Calculated properties

r²SCAN+rVV10 gives the reaction Nb-O + NH3 → Nb-NH2 + H-O of one molecule with one Nb-O bond in a-Nb2O5 (at the saddle point for breaking a typical 2.05 Å bond between the Nb under attack (7 O neighbors) and the leaving O (2 Nb neighbors, bond angle 110°)) (remark: a learned potential made the glass; other bonds change too; the attacked bond doesn't fully break) a Bader charge on the attacked Nb atom of 2.84 e, a q_Bader(leaving O) of -1.15 e, a Bader charge q of the N from the incoming molecule of -1.38 e and a QTAIM charge of the transferred H atom of 0.54 e.